* cubic C (carbon) (space group Fd-3m), Fe interstitial, charge +1, 1 unpaired electron: r²SCAN iron–carbon separation for the 5th to 6th closest neighbouring carbon atoms 1.86 Å, radial spring constant between iron and the 5th to 6th closest carbon atoms 16.1 eV/Å², d(Fe–C) for the 7th nearest C atom 1.87 Å, Fe–C stretching force constant for the 7th nearest C atom 14.5 eV/Å², d(Fe–C) for the 8th nearest C atom 1.95 Å, Fe–C stretching force constant for the 8th nearest C atom 13.9 eV/Å²
* 4H-silicon carbide, substitutional Fe on the Si site, 4H polytype, hexagonal (h) Si site, charge +1, 1 unpaired electron: HSE06 (remark: from a small supercell, whose images affect the defect strongly) Fe–C interatomic distance (3 closest C neighbours) 1.90 Å, Fe–C stretching force constant for the 3 nearest C neighbors 8.3 eV/Å², d(Fe–C) for the 4th nearest C atom 1.91 Å, Fe–C stretching force constant for the 4th nearest C atom 8.2 eV/Å²